Task: estimate the PW6B95-D3(BJ)//ωB97X-D3(BJ) result for the gas-phase reaction TaBr5 + HCl → TaBr4Cl + HBr (remark: the same calculation in ωB97M-V missed its lab check on activation energies).
Answer: enthalpic barrier at 298 K from infinitely separated reactants along the singlet reaction path 11.9 kJ/mol

Task: estimate the CCSD(T)//ωB97X-D3(BJ) result for the homogeneous gas reaction MoO2Cl2 + SiF2 → MoO2(SiClF2)Cl (bond insertion) (remark: the same calculation in ωB97M-V missed its lab check on activation energies; a lower saddle may exist; its basis overbinds saddles with such heavy atoms, so the barrier is probably too low).
Answer: enthalpic barrier at 298 K from infinitely separated reactants along the singlet reaction path 2.8 kJ/mol

Q: What does ωB97M-V give for the gas-phase reaction TiH4 + H2S → TiH3(SH) + H2 (remark: not checked against measurements; the reactants first form a complex; a lower saddle may have been missed; the barrier from the reactants' complex may be much higher)?
A: The one-step activation enthalpy at 298 K relative to the separated reactants is -24.7 kJ/mol, the GTS − ΣG(separated reactants) at 298 K and 1 bar, one step is 8 kJ/mol, the GTS − ΣG(separated reactants) at 500 K and 1 bar, one step is 31 kJ/mol, the GTS − ΣG(separated reactants) at 700 K and 1 bar, one step is 54 kJ/mol and the ΔS^‡ of the elementary step at 298 K and 1 bar, vs. separated reactants is -111 J/(mol K).

Task: estimate the PBE0-D3(BJ) result for the gas-phase reaction GaCp3 + H2O → GaCp2(OH) + CpH (remark: not checked against measurements; the barrier from the reactants' complex may be much higher).
Answer: one-step activation enthalpy at 298 K relative to the separated reactants 6.1 kJ/mol and ΔS^‡ of the elementary step at 298 K and 1 bar, vs. separated reactants -164 J/(mol K)

Task: estimate the ωB97M(2)//PBE0-D3(BJ) result for the gas-phase reaction ZnMe(OMe) → ZnHMe + HCHO (remark: not checked against measurements).
Answer: ΔH‡_298K for a single step 158.5 kJ/mol

Task: estimate the r2SCAN+rVV10//PBE0-D3(BJ) result for the gas-phase reaction NH2CH2CH2NH2 → CH2CHNH2 + NH3 (remark: the same calculation in ωB97M-V missed its lab check on main-group barriers).
Answer: activation enthalpy ΔH‡ at 298 K, one step 285.5 kJ/mol

Task: estimate the ωB97M-V//ωB97X-D3(BJ) result for the gas-phase reaction Si(CH3)2(N(CH3)2)2 + cyclo[NHSiH2NHSiH2] → Si(CH3)2(N(CH3)2)(NHSiH2NHSiH2N(CH3)2) (second reactant: a molecular model of a silazane ring of two Si; surface modeled: silicon nitride) (remark: not checked against measurements; a structure keeps a stray imaginary mode).
Answer: enthalpic barrier at 298 K from infinitely separated reactants along the singlet reaction path 40.2 kJ/mol

Q: What does r2SCAN+rVV10//PBE0-D3(BJ) give for the gas-phase reaction Ti(N(CH3)2)2Cl2 → TiH(N(CH3)2)Cl2 + CH3NCH2 (remark: the same calculation in ωB97M-V missed its lab check on main-group barriers; the saddle lies below the separated products)?
A: The activation enthalpy ΔH‡ at 298 K, one step is 202.2 kJ/mol.

Q: What does CCSD(T)//ωB97X-D3(BJ) give for the gas-phase protolysis AlH(CH3)2 + HCOOH → Al(HCOO)(CH3)2 + H2 (remark: the same calculation in ωB97M-V missed its lab check on activation energies; part of the path wasn't followed, so the barrier may be higher)?
A: The enthalpic barrier at 298 K from infinitely separated reactants along the singlet reaction path is -105.8 kJ/mol.

Task: estimate the r2SCAN+rVV10//PBE0-D3(BJ) result for the gas-phase reaction Nb(N(CH3)2)5 → Nb(CH3NCH2)(N(CH3)2)3 + HN(CH3)2 (remark: the same calculation in ωB97M-V missed its lab check on main-group barriers).
Answer: activation enthalpy ΔH‡ at 298 K, one step 120.5 kJ/mol

Q: What does r2SCAN+rVV10//PBE0-D3(BJ) give for the gas-phase reaction W(CH3)6 → W(CH2)(CH3)4 + CH4 (remark: the same calculation in ωB97M-V missed its lab check on main-group barriers)?
A: The activation enthalpy ΔH‡ at 298 K, one step is 132.2 kJ/mol.

Task: estimate the PBE0-D3(BJ) result for the gas-phase reaction Al(CH3)Br2 → AlBr + CH3Br (remark: the same calculation in ωB97M-V missed its lab check on main-group barriers).
Answer: activation enthalpy ΔH‡ at 298 K, one step 398.0 kJ/mol and entropy of activation at 298 K and 1 bar for a single step 15 J/(mol K)

Q: What does ωB97M(2)//PBE0-D3(BJ) give for the gas-phase reaction ZrCp(NMe2)3 + HF → ZrF(NMe2)3 + CpH (remark: not checked against measurements; the barrier from the reactants' complex may be much higher)?
A: The one-step activation enthalpy at 298 K relative to the separated reactants is 41.5 kJ/mol.

Task: estimate the PBE0-D3(BJ)//ωB97X-D3(BJ) result for the vapor-phase conversion of Al(CH3)3 to Al(CH3CH(CH3)O)(CH3)2 by protonolysis with CH3CH(CH3)OH (byproduct CH4) (remark: the same calculation in ωB97M-V missed its lab check on activation energies).
Answer: enthalpic barrier at 298 K from infinitely separated reactants along the singlet reaction path -32.3 kJ/mol

Task: estimate the ωB97M(2)//PBE0-D3(BJ) result for the gas-phase reaction SbH2(nPr) → SbH3 + propene (remark: not checked against measurements).
Answer: ΔH‡_298K for a single step 253.0 kJ/mol

Q: What does ωB97M-V//PBE0-D3(BJ) give for the gas-phase reaction Hf(NHEt)(NMe2)3 → Hf(NH2)(NMe2)3 + C2H4 (remark: not checked against measurements)?
A: The ΔH‡_298K for a single step is 275.2 kJ/mol, the activation Gibbs energy ΔG‡ at 298 K and 1 bar for a single step is 277 kJ/mol, the activation Gibbs energy ΔG‡ at 500 K and 1 bar for a single step is 278 kJ/mol and the activation Gibbs energy ΔG‡ at 700 K and 1 bar for a single step is 278 kJ/mol.

Q: What does r2SCAN-D4//PBE0-D3(BJ) give for the gas-phase reaction W(OtBu)6 + H2O → W(OH)(OtBu)5 + tBuOH (remark: not checked against measurements; the barrier from the reactants' complex may be much higher)?
A: The one-step activation enthalpy at 298 K relative to the separated reactants is 146.1 kJ/mol.

Q: What does ωB97M(2)//PBE0-D3(BJ) give for the gas-phase reaction WCl6 + H2 → WHCl5 + HCl (remark: not checked against measurements)?
A: The one-step activation enthalpy at 298 K relative to the separated reactants is 123.7 kJ/mol.

Task: estimate the ωB97M-V//ωB97X-D3(BJ) result for the gas-phase abstraction Cu(iPr-amd) + CH3 → Cu(CH3CH(CH3)NC(CH3)NC(CH3)CH3) + CH4 (iPr-amd: N,N'-diisopropylacetamidinate) (remark: this method missed its lab check on activation energies).
Answer: activation enthalpy at 298 K relative to the separated reactants on the doublet surface -29.7 kJ/mol

Q: What does PW6B95-D3(BJ)//ωB97X-D3(BJ) give for the gas-phase reaction CoCp(CO) + HOSiH2OSiH2OH → CoH(OSiH2OSiH2OH)Cp(CO) (second reactant: a molecular model of a pair of neighbouring silanols; surface modeled: silica) (remark: not checked against measurements; a proton relay through the neighboring OH wasn't searched, and can be far lower)?
A: The H(TS) − H(separated reactants) at 298 K on the triplet (S = 1) surface is 104.1 kJ/mol.

Q: What does CCSD(T)//PBE0-D3(BJ) give for the gas-phase reaction AlCp3 + H2O → AlCp2(OH) + CpH (remark: not checked against measurements; the reactants first form a complex; the barrier from the reactants' complex may be much higher)?
A: The one-step activation enthalpy at 298 K relative to the separated reactants is -31.0 kJ/mol.

Q: What does ωB97M-V//ωB97X-D3(BJ) give for the gas-phase oxidative addition IrCp(CO) + CH4 → IrH(CH3)Cp(CO) (remark: this method missed its lab check on activation energies; strong spin-orbit coupling is left out)?
A: The H(TS) − H(separated reactants) at 298 K on the triplet (S = 1) surface is 141.9 kJ/mol.

Q: What does PBE0-D3(BJ)//ωB97X-D3(BJ) give for the homogeneous gas-phase silylation step NbI5 + SiH4 → Nb(SiH3)I4 + HI (remark: not checked against measurements; the saddle lies below the separated products)?
A: The enthalpic barrier at 298 K from infinitely separated reactants along the singlet reaction path is 73.7 kJ/mol.

Task: estimate the ωB97M(2)//PBE0-D3(BJ) result for the gas-phase reaction ZnMe(StBu) → ZnMe(SH) + Me2C=CH2 (remark: not checked against measurements).
Answer: ΔH‡_298K for a single step 242.6 kJ/mol

Task: estimate the ωB97M(2)//PBE0-D3(BJ) result for the gas-phase reaction NCCHO → HCN + CO (remark: the same calculation in ωB97M-V missed its lab check on main-group barriers).
Answer: activation enthalpy ΔH‡ at 298 K, one step 270.1 kJ/mol

Task: estimate the r2SCAN-D4//PBE0-D3(BJ) result for the gas-phase reaction Al(NEtMe)3 → Al(NHMe)(NEtMe)2 + C2H4 (remark: not checked against measurements).
Answer: ΔH‡_298K for a single step 271.8 kJ/mol

Q: What does CCSD(T)//PBE0-D3(BJ) give for the gas-phase reaction Te(OiPr)2 → Te(OH)(OiPr) + propene (remark: not checked against measurements)?
A: The ΔH‡_298K for a single step is 236.7 kJ/mol.

Task: estimate the PBE0-D3(BJ)//ωB97X-D3(BJ) result for the oxidative addition Ru(CH2CHCHCH2)(CO)2(g) + Si2H6(g) → Ru(CH2CHCHCH2)(SiH3)2(CO)2(g) (remark: the same calculation in ωB97M-V missed its lab check on activation energies).
Answer: enthalpic barrier at 298 K from infinitely separated reactants along the singlet reaction path -30.2 kJ/mol

Task: estimate the r2SCAN-D4//ωB97X-D3(BJ) result for the gas-phase oxidative addition WCp2 + H2 → WH2Cp2 (remark: the same calculation in ωB97M-V missed its lab check on activation energies; spin-contaminated; strong spin-orbit coupling is left out).
Answer: enthalpic barrier at 298 K from infinitely separated reactants along the singlet reaction path 38.2 kJ/mol

Task: estimate the PBE0-D3(BJ) result for the gas-phase reaction Si2H6 + NH3 → SiH3(NH2) + SiH4 (remark: not checked against measurements; the barrier from the reactants' complex may be much higher).
Answer: one-step activation enthalpy at 298 K relative to the separated reactants 147.2 kJ/mol and ΔS^‡ of the elementary step at 298 K and 1 bar, vs. separated reactants -126 J/(mol K)

Q: What does ωB97M-V//ωB97X-D3(BJ) give for the gas-phase silylation ScCl3 + Si2H6 → Sc(SiH3)Cl2 + SiH3Cl (remark: not checked against measurements; the saddle lies below the separated products)?
A: The enthalpic barrier at 298 K from infinitely separated reactants along the singlet reaction path is 94.1 kJ/mol.

Task: estimate the rev-vdW-DF2//PBE0-D3(BJ) result for the gas-phase reaction AlH2(CH2CHCH2) → AlH + CH3CHCH2 (remark: the same calculation in ωB97M-V missed its lab check on main-group barriers; the saddle lies below the separated products).
Answer: activation enthalpy ΔH‡ at 298 K, one step 99.6 kJ/mol